Al$_{2}$Ru$_{3}$Ti (space group P4/mmm, #123), neutral antisite Al on the Ti sublattice, simulation box of 24 atoms by r2SCAN => mean radial displacement of the defect's first coordination shell (positive outward) -0.004 angstrom, largest displacement of a host atom 0.017 angstrom
La2CN3Cl (space group Cmmm), neutral Cl vacancy, 28-atom cell by HSE06 => mean radial displacement of the defect's first coordination shell (positive outward) -0.007 angstrom, largest displacement of a host atom 0.109 angstrom